First-principles data

the reaction MoCpN(CO)2* → MoCpN(CO)* + CO* on Mo(110)
functional: rev-vdW-DF2
remark: this method missed its lab check
forward activation barrier from the adsorbed reactant: 1.05 eV

the reaction CH3NCH* → CH2NCH* + H* on Ni/Si-terminated NiSi(010) (axes b < a < c)
functional: optB88-vdW//rev-vdW-DF2
remark: the same calculation in rev-vdW-DF2 missed its lab check
forward activation barrier from the adsorbed reactant: 0.80 eV

SiHF3(ads) → SiHF2(ads) + F(ads) on the W(110) surface
functional: optB88-vdW//rev-vdW-DF2
remark: the same calculation in rev-vdW-DF2 missed its lab check; it probably has a faster way to split; the saddle is mainly another motion than the bond's breaking
forward activation barrier from the adsorbed reactant: 0.32 eV
transition-state energy relative to the gas-phase reactant: 0.03 eV

splitting of chemisorbed CH3N into adsorbed CH2N and a hydrogen adatom on Al-terminated Al3Ti(110)
functional: rev-vdW-DF2
remark: this method missed its lab check
forward activation barrier from the adsorbed reactant: 1.07 eV

the reaction SiH2Cl2* → SiH2Cl* + Cl* on Si-terminated tetragonal WSi2(112)
functional: optB88-vdW//rev-vdW-DF2
remark: the same calculation in rev-vdW-DF2 missed its lab check
forward activation barrier from the adsorbed reactant: 0.49 eV
transition-state energy relative to the gas-phase reactant: 0.03 eV

CH2C(C)CH2(ads) → CH2C(C)CH(ads) + H(ads) on the Ru(10-11) surface
functional: RPBE//rev-vdW-DF2
forward activation barrier from the adsorbed reactant: 0.71 eV

SiCl3_ad → SiCl2_ad + Cl_ad on δ-Ni2Si (100) (Ni-terminated, axes b < a < c)
functional: RPBE//rev-vdW-DF2
forward activation barrier from the adsorbed reactant: 0.39 eV

CH3CHC(O)CHCHCHCH(ads) → CH3CHC(O)CHCHCHC(ads) + H(ads) on the Rh(111) surface
functional: RPBE//rev-vdW-DF2
forward activation barrier from the adsorbed reactant: 0.43 eV

the reaction CH3C(CH)OH* → CH3C(CH)O* + H* on Si-terminated CoSi2(111)
functional: r2SCAN+rVV10//rev-vdW-DF2
remark: the same calculation in rev-vdW-DF2 missed its lab check
forward activation barrier from the adsorbed reactant: 0.52 eV

the reaction CH3C(O)CHO* → CH3C(CH)O* + O* on Cu(111)
functional: RPBE//rev-vdW-DF2
remark: the reactant is unbound in this method, so this means little
forward activation barrier from the adsorbed reactant: 1.37 eV

the reaction MoO2Cl* → MoOCl* + O* on Si-terminated Mo5Si3(110)
functional: r2SCAN+rVV10//rev-vdW-DF2
remark: the same calculation in rev-vdW-DF2 missed its lab check; the saddle has no imaginary mode on a rigid slab
forward activation barrier from the adsorbed reactant: 0.48 eV

reaction H2* → 2 H* on Al-terminated θ-CuAl2(001) precovered with 8.2 CH3 per nm², A = 1.46 nm²
functional: rev-vdW-DF2
remark: this method missed its lab check on clean surfaces' barriers; the surface itself rearranges
forward activation barrier from the adsorbed reactant: 0.94 eV
reverse activation barrier from the separately adsorbed products: 1.23 eV
transition-state energy relative to the gas-phase reactant: 0.88 eV
ΔE_a,app (covered − clean), with gas-phase reference states: 0.30 eV

CH3NCH(ads) → CH3N(ads) + CH(ads) on mixed-terminated (Al/Sc) Al3Sc(111)
functional: rev-vdW-DF2
remark: this method missed its lab check
forward activation barrier from the adsorbed reactant: 0.80 eV

CH3N(C)CHC(ads) → CH3NC(ads) + CHC(ads) on Ni(111)
functional: rev-vdW-DF2
remark: this method missed its lab check
forward activation barrier from the adsorbed reactant: 1.16 eV

reaction cyclo[CH(SiI3)CHCHCHCH]* → cyclo[CH(SiI2)CHCHCHCH]* + I* on Si-terminated TiSi(210) (axes b < c < a)
functional: optB88-vdW//rev-vdW-DF2
remark: the same calculation in rev-vdW-DF2 missed its lab check; the saddle is mainly another motion than the bond's breaking
forward activation barrier from the adsorbed reactant: 0.05 eV
transition-state energy relative to the gas-phase reactant: -2.20 eV

CH3N(CH)NH(ads) → CH3N(CH)N(ads) + H(ads) on the Pt(111) surface
functional: optB88-vdW//rev-vdW-DF2
remark: the same calculation in rev-vdW-DF2 missed its lab check
forward activation barrier from the adsorbed reactant: 0.93 eV

decomposition of surface-bound TiI to Ti* and I* on Si-terminated C54 TiSi2 (111)
functional: RPBE//rev-vdW-DF2
remark: the top lies below the separated reactants or products
forward activation barrier from the adsorbed reactant: 0.84 eV

CCHCHCHC(C)O(ads) → CCHCHCC(C)O(ads) + H(ads) on the Ir(211) surface
functional: r2SCAN+rVV10//rev-vdW-DF2
remark: the same calculation in rev-vdW-DF2 missed its lab check
forward activation barrier from the adsorbed reactant: 0.78 eV

CH3CNCH* → CH2CNCH* + H* on Al/Ir-terminated IrAl(110)
functional: r2SCAN+rVV10//rev-vdW-DF2
remark: the same calculation in rev-vdW-DF2 missed its lab check
forward activation barrier from the adsorbed reactant: 1.06 eV

surface step SiClOC(CH3)(CHC(CH3)(O))* → acac* + SiCl* on the Co/Si-terminated CoSi(100) surface, acac: acetylacetonate
functional: rev-vdW-DF2
remark: this method missed its lab check; the saddle has no imaginary mode on a rigid slab
forward activation barrier from the adsorbed reactant: 0.61 eV

Ti(NH)Br* → Ti(NH)* + Br* on N/Ti-terminated TiN(100)
functional: r2SCAN+rVV10//rev-vdW-DF2
remark: the same calculation in rev-vdW-DF2 missed its lab check; the top lies below the separated reactants or products
forward activation barrier from the adsorbed reactant: 1.41 eV

Al–Cl bond cleavage in Al(CH3CH(CH3)O)Cl2* to give Al(CH3CH(CH3)O)Cl* and Cl* on the Al-terminated γ-TiAl(110) surface
functional: RPBE//rev-vdW-DF2
forward activation barrier from the adsorbed reactant: 0.28 eV
transition-state energy relative to the gas-phase reactant: -1.20 eV

surface reaction CH2CC* → CHCC* + H* on the Si-terminated PtSi(011) surface (axes b < a < c)
functional: rev-vdW-DF2
remark: this method missed its lab check; the barrier may be too low, as DFT didn't follow the whole path
forward activation barrier from the adsorbed reactant: 1.73 eV

reaction SiHF(a) → SiH(a) + F(a) on RhSi(011) in the MnP structure with Si termination (axes b < a < c)
functional: r2SCAN+rVV10//rev-vdW-DF2
remark: the same calculation in rev-vdW-DF2 missed its lab check
forward activation barrier from the adsorbed reactant: 0.51 eV

reaction ring-C6* → chain-C6* on Si-terminated tetragonal MoSi2(112), chain-C6: a chain of bare carbon atoms, ring-C6: a ring of bare carbon atoms
functional: rev-vdW-DF2
remark: this method missed its lab check; a pose that displaces a surface atom is lower; the surface itself rearranges
forward activation barrier from the adsorbed reactant: 0.97 eV

reaction iPr-amd* → CH3CH(CH2)NC(CH3)NCH(CH3)CH3* + H* on Co(0001), iPr-amd: N,N'-diisopropylacetamidinate
functional: RPBE//rev-vdW-DF2
forward activation barrier from the adsorbed reactant: 1.31 eV

the reaction Al(C2H5)2F* → Al(C2H5)2* + F* on Al-terminated Al3Ta(110)
functional: RPBE//rev-vdW-DF2
forward activation barrier from the adsorbed reactant: 0.62 eV
transition-state energy relative to the gas-phase reactant: -0.05 eV

AlH2I* → AlHI* + H* on Al/Co-terminated CoAl(110)
functional: rev-vdW-DF2
remark: this method missed its lab check
forward activation barrier from the adsorbed reactant: 0.00 eV
transition-state energy relative to the gas-phase reactant: -3.62 eV

CH3CCCCH3* → CH3CCCCH2* + H* on Al/Rh-terminated RhAl(110)
functional: rev-vdW-DF2
remark: this method missed its lab check
forward activation barrier from the adsorbed reactant: 0.73 eV

the reaction SiF2I2* → SiFI2* + F* on Si-terminated IrSi(011) (axes b < a < c)
functional: RPBE//rev-vdW-DF2
remark: only an estimate, as no saddle converged; the reactant is unbound in this method, so this means little
forward activation barrier from the adsorbed reactant: 0.58 eV

the reaction NiH(tmeda)Cl* → Ni(tmeda)Cl* + H* on Al/Ni-terminated NiAl(110), tmeda: tetramethylethylenediamine
functional: r2SCAN+rVV10//rev-vdW-DF2
remark: the same calculation in rev-vdW-DF2 missed its lab check; further bonds break past the saddle
forward activation barrier from the adsorbed reactant: 0.50 eV

CH2NH* → CH2N* + H* on Hf/N-terminated HfN(100)
functional: RPBE//rev-vdW-DF2
remark: the program warned about an electronic state
forward activation barrier from the adsorbed reactant: 1.65 eV
transition-state energy relative to the gas-phase reactant: 0.20 eV